Computed values

| compound | symmetry | case | method | remark | result |
|---|---|---|---|---|---|
| monoclinic HfO2 | P21/c | Mg on Hf's site next to interstitial Cu, in its lowest form at each charge | r2SCAN | the supercell may bias an open shell's anisotropy; not checked against measurements | algebraically smallest eigenvalue of Pij, the elastic dipole tensor, in the 0 charge state (positive if the crystal expands) 0.7 eV; intermediate eigenvalue of the elastic dipole tensor in charge state 0 (positive for lattice expansion) 4.0 eV; maximum eigenvalue of the elastic dipole tensor Pij for q = 0 (positive = expansive) 9.8 eV |
| 4H-SiC | P63mc | interstitial Ca, in the lowest form on its migration path | PBEsol | a rival form or path lies close; not checked against measurements | lowest of the three principal elastic dipole components, charge +2, Fermi level pinned to the VBM (positive = lattice dilation) 17.3 eV; P2 (principal elastic dipole components ordered P1 ≤ P2 ≤ P3, positive = expansive), q = +2, EF = E_VBM 31.3 eV; largest principal value of the elastic dipole tensor in charge state +2 with the Fermi level at the VBM (positive for lattice expansion) 31.3 eV |